Task: estimate the HSE06 result for sulfur-site antimony in 2H-tungsten disulfide.
Answer: d$_{NN}$(Sb–W) at q = -1 2.70 Å and magnitude of the Sb displacement from its lattice site for defect charge -1 0.35 Å